DFT results

Q: What does DFT-r2SCAN give for SrLaCu2O6 in Fm-3m (wavelength: 633, thickness: 10)?
A: The least plasma energy over polarisations is 4.67 eV, the ratio of the second-greatest to the greatest of the three principal plasma energies is 1, the width of the clear window above the lowest plasmon is 1.33 eV, the reflectance at 633 nm is 53 %, the plasmonic quality −ε1/ε2 at 633 nm is 0.60 and the lightness L* is 78.